First-principles data

With r2SCAN, we obtain for a neutral Sb vacancy (site 1 of 3) in monoclinic AsIn₄Sb₃ (Pm) (32-atom supercell, elemental reference states) a formation energy of 2.6 eV.